| Compound | Symmetry | System | Theory | Result |
|---|---|---|---|---|
| ordered Mg$_{0.5}$Zn$_{0.5}$S | P3m1 | (0001) biaxial strain, ε = +2.4% | r²SCAN | lattice constant a 4.000 Å; lattice constant c 6.264 Å; density 2.943 g/cm³; mean distance to the nearest neighbour 2.381 Å; shortest distance from Zn to its first shell of neighbours 2.340 Å; longest distance from Zn to its first shell of neighbours 2.412 Å |
| ordered ScSi$_{0.5}$Ge$_{0.5}$Te$_3$ | R3 | - | HSE06+D3(BJ) | volume 28.5 Å³/atom |